Simulation summary

According to harmonic transition-state theory on r²SCAN+rVV10//rev-vdW-DF2, the reaction Hf(N(CH3)2)3(NH2)(Cp)* → Hf(N(CH3)2)3Cp(NH)* + H* on Hf/N-terminated HfN(100) (remark: the same calculation in rev-vdW-DF2 missed its lab check on barriers; only an estimate, as no saddle converged) has a log10 of the forward rate constant in s⁻¹ at 200 °C of 2.7, a log10 of the forward rate constant in s⁻¹ at 300 °C of 4.4, a log10 of the forward rate constant in s⁻¹ at 400 °C of 5.7 and a common logarithm of the rate constant of the back reaction in s⁻¹ per site, at 300 °C and unit coverages of -6.5.

According to harmonic transition-state theory on rev-vdW-DF2, the reaction Al(C2H5)2* + CuCl* → Al(C2H5)2Cl* + Cu* on Al/Cu-terminated θ-CuAl2(101) (remark: this method missed its lab check on barriers; the saddle is only one stage's, and another may be higher; DFT didn't follow the whole path) has a log10 of the forward rate constant in s⁻¹ at 200 °C, per site at unit coverages of 11.8, a log10 of the forward rate constant in s⁻¹ at 300 °C, per site at unit coverages of 11.8, a log10 of the forward rate constant in s⁻¹ at 400 °C, per site at unit coverages of 11.8 and a common logarithm of the rate constant of the back reaction in s⁻¹ per site, at 300 °C and unit coverages of 9.5.

According to harmonic transition-state theory on RPBE//rev-vdW-DF2, the reaction AlH3(N(CH3)3)* → AlH3* + N(CH3)3* on Al/Ir-terminated IrAl(110) precovered with 15.6 Ir per nm² (1.02 nm² cell) (remark: a bond is so stretched that an adsorbate may be little more than its pieces; an adsorbed state may be short-lived; it may split as it lands; no saddle, and the path may rise further; may be too fast, as any rise to the separated fragments isn't counted) has a log10 of the forward rate constant in s⁻¹ at 200 °C of 1.2, a log10 of the forward rate constant in s⁻¹ at 300 °C of 3.4 and a log10 of the forward rate constant in s⁻¹ at 400 °C of 5.0.

At the harmonic transition-state theory on r²SCAN+rVV10//rev-vdW-DF2 level, the bond scission of adsorbed CH3CHCH2N(CH3)CH3 that gives CH3CHCH2* and N(CH3)2* on the Al-terminated (10-11) surface of Ni2Al3 (remark: the same calculation in rev-vdW-DF2 missed its lab check on barriers) shows a log10 of the forward rate constant in s⁻¹ at 200 °C of 2.1, a log10 of the forward rate constant in s⁻¹ at 300 °C of 4.4, a log10 of the forward rate constant in s⁻¹ at 400 °C of 6.0 and a common logarithm of the rate constant of the back reaction in s⁻¹ per site, at 300 °C and unit coverages of -5.2.

According to harmonic transition-state theory on r²SCAN+rVV10//rev-vdW-DF2, the elementary step HCOOH* → HCO* + OH* over Mo(321) in the presence of 3.6 preadsorbed N(CH3)2 species per nm² (1.11 nm² cell) (remark: the same calculation in rev-vdW-DF2 missed its lab check on clean surfaces' barriers; only an estimate, as no saddle converged) has a log10 of the forward rate constant in s⁻¹ at 200 °C of 11.8, a log10 of the forward rate constant in s⁻¹ at 300 °C of 12.0, a log10 of the forward rate constant in s⁻¹ at 400 °C of 12.2 and a common logarithm of the rate constant of the back reaction in s⁻¹ per site, at 300 °C and unit coverages of -5.2.

According to harmonic transition-state theory on r²SCAN+rVV10//rev-vdW-DF2, the reaction Ir(MeCp)(cod)* → Ir(cyclo[C(CH2)CHCHCHCH])(cod)* + H* on Ir(211) precovered with 7.7 NH per nm² (1.82 nm² cell, cod: 1,5-cyclooctadiene) (remark: the same calculation in rev-vdW-DF2 missed its lab check on clean surfaces' barriers; may be too fast, as any rise to the separated fragments isn't counted) has a log10 of the forward rate constant in s⁻¹ at 200 °C of -0.3, a log10 of the forward rate constant in s⁻¹ at 300 °C of 2.0, a log10 of the forward rate constant in s⁻¹ at 400 °C of 3.6 and a log10 of the reactive sticking coefficient at 300 °C, neglecting site blocking by the layer of -5.2.

At the harmonic transition-state theory on optB88-vdW//rev-vdW-DF2 level, the elementary step SiHCl3* → SiCl3* + H* on the Si termination of tetragonal WSi2(112) at 12.9 nm⁻² O precoverage (1.24 nm² cell) (remark: the same calculation in rev-vdW-DF2 missed its lab check on clean surfaces' barriers; the surface itself rearranges; may include a further rebuilding of the surface) shows a log10 of the forward rate constant in s⁻¹ at 200 °C of 0.0, a log10 of the forward rate constant in s⁻¹ at 300 °C of 2.2, a log10 of the forward rate constant in s⁻¹ at 400 °C of 3.8, a common logarithm of the rate constant of the back reaction in s⁻¹ per site, at 300 °C and unit coverages of -0.2 and a log10 of the reactive sticking coefficient at 300 °C, neglecting site blocking by the layer of -8.6.

At the harmonic transition-state theory on optB88-vdW//rev-vdW-DF2 level, the bond scission of adsorbed AlF2 that gives AlF* and F* on platinum (111) (remark: the same calculation in rev-vdW-DF2 missed its lab check on barriers) shows a log10 of the forward rate constant in s⁻¹ at 200 °C of -5.7, a log10 of the forward rate constant in s⁻¹ at 300 °C of -2.6, a log10 of the forward rate constant in s⁻¹ at 400 °C of -0.4 and a common logarithm of the rate constant of the back reaction in s⁻¹ per site, at 300 °C and unit coverages of 10.9.

At the harmonic transition-state theory on r²SCAN+rVV10//rev-vdW-DF2 level, the elementary step *SiCl2F2 → *SiClF2 + *Cl on the Ni/Si-terminated (010) facet of NiSi in the cell setting with b < a < c (remark: the same calculation in rev-vdW-DF2 missed its lab check on barriers) shows a log10 of the forward rate constant in s⁻¹ at 200 °C of 7.6, a log10 of the forward rate constant in s⁻¹ at 300 °C of 8.4, a log10 of the forward rate constant in s⁻¹ at 400 °C of 9.0, a common logarithm of the rate constant of the back reaction in s⁻¹ per site, at 300 °C and unit coverages of -2.4 and a log10 of the fraction of gas-phase collisions with the surface that lead to reaction at 300 °C of -4.6.

According to harmonic transition-state theory on rev-vdW-DF2, CH4* ⟶ CH3* + H* on a 7.8 nm⁻² CH3-precovered, Si-terminated NbSi2(10-12) surface (1.53 nm² cell) (remark: this method missed its lab check on clean surfaces' barriers; the surface itself rearranges; may include a further rebuilding of the surface) has a log10 of the forward rate constant in s⁻¹ at 200 °C of -1.9, a log10 of the forward rate constant in s⁻¹ at 300 °C of 0.1, a log10 of the forward rate constant in s⁻¹ at 400 °C of 1.5 and a log10 of the reactive sticking coefficient at 300 °C, neglecting site blocking by the layer of -11.6.

According to harmonic transition-state theory on rev-vdW-DF2, the bond scission of adsorbed PF2O that gives PF2* and O* on rhodium (100) (remark: this method missed its lab check on barriers) has a log10 of the forward rate constant in s⁻¹ at 200 °C of 0.1, a log10 of the forward rate constant in s⁻¹ at 300 °C of 2.4, a log10 of the forward rate constant in s⁻¹ at 400 °C of 4.0 and a common logarithm of the rate constant of the back reaction in s⁻¹ per site, at 300 °C and unit coverages of 4.2.

According to harmonic transition-state theory on rev-vdW-DF2, H2O* → OH* + H* on the Al-terminated NiAl(100) surface (remark: this method missed its lab check on barriers) has a log10 of the forward rate constant in s⁻¹ at 200 °C of 11.2, a log10 of the forward rate constant in s⁻¹ at 300 °C of 11.4, a log10 of the forward rate constant in s⁻¹ at 400 °C of 11.6, a common logarithm of the rate constant of the back reaction in s⁻¹ per site, at 300 °C and unit coverages of -2.3 and a log10 of the fraction of gas-phase collisions with the surface that lead to reaction at 300 °C of 0.0.